| Crystal | Space group | Functional | Bulk modulus [GPa] | measured |
|---|---|---|---|---|
| Ti3TaO | Pm-3m | r²SCAN | 180 | - |
| AlB<sub>2</sub>Zr<sub>2</sub> | P-6m2, #187 | r²SCAN | 150 | - |
| erbium monosilicide | Cmcm, #63 | r²SCAN | 99 | - |
| rock-salt ZrN | Fm-3m | r²SCAN | 264 | bulk modulus = 248 GPa |
| Cr<sub>3</sub>GeTa<sub>2</sub> | Cmcm, #63 | r²SCAN | 247 | - |
| MnFeB2 | I41md | r²SCAN | 243 | - |
| Hf3CP | Cmcm | r²SCAN | 180 | - |
| C<sub>5</sub>GeSi<sub>4</sub> | Cmc2<sub>1</sub>, #36 | r2SCAN+rVV10 | 223 | - |